Task: estimate the DFT-PBEsol result for the band of the antisymmetric N-C stretch of CH2 bonded to C and N (mixed with the rock of CH3 bonded to C; rock of CH2 bonded to C and N; one mode per cell) at the reacting site after the step O-H* + SiMe3(NEt2) → O-SiMe2(NEt2)* + CH4 on amorphous SiO2 slab bearing 4.1 OH per square nanometer of surface (cell area 1.5 nm²) (remark: one small patch, and a learned potential made the glass; the product may have lower forms).
Answer: mean bond distance of the stretching bonds 1.484 Å